Calculated properties

Li2CoF4 (space group C2/m) by PBE+U -> calculated energy band gap 3.77 eV
PdTeIBr (space group P-1) by r2SCAN+rVV10 -> volume per atom 29.0 Å³/atom
Ge5Te4I2 (space group Cm) by a switching path -> intrinsic coercive electric field E_c 0.5 MV/cm
ZrNbFe3Co (space group R3m) by r2SCAN meta-GGA -> magnetic moment 1.25 μB per atom